Calculated properties

Task: estimate the r2SCAN ΔSCF on r2SCAN+rVV10 geometries result for a surface Ni atom (bonded to H, 6 Al and 4 Ni; 0.2 Å below the adsorbate-free surface's top heavy atom; one of 2 alike) beside reacted HI (split into I (on Al and Ni) and H (on Ni)) on clean NiAl(110) slab (surface concentration Γ = 1.08 nm⁻²) (remark: its lab check passed, but had no case like this; other products may be lower).
Answer: Ni 2p3/2 binding energy (referenced to the Fermi level, calibrated to one measured line) 852.80 eV, nickel 2p3/2 core-electron binding energy shift (ΔCEBE) from the same level in the substrate -0.07 eV, initial-state part of BE(Ni 2p3/2) − BE(substrate Ni 2p3/2) -0.09 eV and ΔBE_final(Ni 2p3/2) vs. substrate peak 0.02 eV

Q: What does r2SCAN ΔSCF on r2SCAN+rVV10 geometries give for a surface Ni atom (bonded to 4 Si, and to C of the adsorbate; level with the adsorbate-free surface's top heavy atom) beside reacted acetic acid (split into C2H3O (on Ni and Si) and OH (on Si)) on bare (010) surface of NiSi (space group Pnma, b < a and b < c) (surface concentration Γ = 0.89 nm⁻²) (remark: its lab check passed, but had no case like this; the thin slab distorts; the surface is metastable, as it has a lower form; its calibration, in a metal, may not carry over; other products may be lower)?
A: The Ni 2p3/2 binding energy (referenced to the Fermi level, calibrated to one measured line) is 852.96 eV.